DFT results

| Crystal | Space group | Method | Computed VBM–CBM gap [eV] |
|---|---|---|---|
| Cu₂AgAsSe₃S | Cm | HSE06 hybrid DFT | 0.7 |